Simulation summary

| compound | symmetry | theory | remark | energy of mixing from BaSrHf2O6 and PbSrHf2O6 in the P4/mmm structure [meV/atom] |
|---|---|---|---|---|
| BaPbSr2Hf4O12 | I4/mmm | DFT-r2SCAN | doubtful: it includes the strain energy of another functional's geometry | -0.126 |